Calculated properties

Compound & Symmetry & Case & Method & Surface energy γ [J m-2] \\
\hline
PrPd5Zn2 & I4/mmm, No. 139 & (100) face & GGA-PBEsol & 1.5 \\
PrPd2Al3 & P6/mmm, No. 191 & (10-10) face & r2SCAN meta-GGA & 1.4 \\
(1 1 0)-oriented LaCuGe$_{2}$ surface & Cmcm & - & r2SCAN meta-GGA & 1.1 \\
(1 1 1)-oriented Nb$_{12}$AlSiSb$_{2}$ surface & Fm$\bar{3}$ & - & GGA-PBEsol & 2.2 \\